Computed values

Crystal	Symmetry	Case	Method	Result
CTi₂	P3̄m1, no. 164	-	DFT (r2SCAN)	average DOS within approximately ±0.2 eV of the Fermi level 0.708 states/eV per atom; mean magnitude of the group velocity on the Fermi surface 2.705 10⁵ m/s
WMoTi₄C₄	Pm, no. 6	-0.75% equibiaxial strain in (001)	DFT (r2SCAN)	average DOS within approximately ±0.2 eV of the Fermi level 0.256 states/eV per atom; strain-induced change in total energy 2.034 meV/atom; direction-averaged in-plane stress σ_ip (positive for tension) -3.899 GPa